Computed values

Mo₄BSi (P4/mcc)
functional: r²SCAN
V/N: 13.3 Å^3/atom

MgAu2Ga (P63/mmc)
functional: r²SCAN+SOC
remark: doubtful: it includes the strain energy of another functional's geometry
E_form: -0.46 eV/atom

RhIn₂ (311) (Fm3̄m), 11.4 Å film
functional: HSE06
remark: doubtful: it includes the strain energy of another functional's geometry
surface energy γ: 1.22 J/m2

Nb₄Sn₃ (I4/mmm)
functional: rev-vdW-DF2
DOS within ~0.2 eV of EF: 0.660 states/eV per atom

YPdAl (Pnma), neutral N interstitial, 24-atom cell
functional: AM05
DOS within ~0.4 eV of EF: 0.494 states/eV per atom

ZrCo₄Pd (F4̄3m), neutral point defect V_Pd, 24-atom cell
functional: HISS
DOS within ~0.4 eV of EF: 0.329 states/eV per atom
spin polarization near EF: -9.86 %
total spin moment ms of the cell: 24.14 μ_B
maximum local spin moment: 1.978 μ_B

orthorhombic CaSnO₃, point defect Se_O (next to 2 Ca and 2 Sn), 1 in 24
functional: r²SCAN
substitution energy E_sub: 5.00 eV

Cu₂HgGeS₃Se (Cm), point defect As_Se, 1 in 4
functional: PBEsol
substitution energy E_sub: 0.89 eV